Calculated properties

1. Ga vacancy near the SiO₂ interface on both polar faces of GaN, 3.9 Å into the GaN from interface 2, the N face, (000-1), of GaN against SiO2, at a site bonded to 4 N: TASK (remark: one site in one model; the defect moves or rebonds away from this site; the same calculation in HSE06 missed its lab check) U_eff = E(q+1) + E(q−1) − 2E(q) at q = 0 0.70 eV
2. O vacancy near the interface of nitrided SiO2 on 4H-SiC(11-20), 4.6 Å into the amorphous SiO2 from interface 1, at a site bonded to 2 Si: HSE06 (remark: one site in one model; this method missed its lab check) U_eff = E(q+1) + E(q−1) − 2E(q) at q = +1 -2.43 eV
3. interstitial oxygen near the interface between amorphous Al₂O₃ and bixbyite In₂O₃(001), 5.0 Å into the amorphous Al2O3 from interface 1, bonded to 2 Al + 1 O at charge 0, bonded to 3 Al at charge -2: r2SCAN (remark: one site in one model; its depth differs with its charge; the same calculation in HSE06 missed its lab check) U_eff = E(q+1) + E(q−1) − 2E(q) at q = -1 -0.35 eV
4. Ga vacancy near the interface of Al₂O₃ on In₀.₅Ga₀.₅As(001) with As surface termination, 5.4 Å into the In0.5Ga0.5As from interface 1, the upper As-terminated (001) face of In0.5Ga0.5As against Al2O3, at a site bonded to 4 As: TASK (remark: one site in one model; the defect moves or rebonds away from this site; the same calculation in HSE06 missed its lab check) U_eff = E(q+1) + E(q−1) − 2E(q) at q = +2 -0.45 eV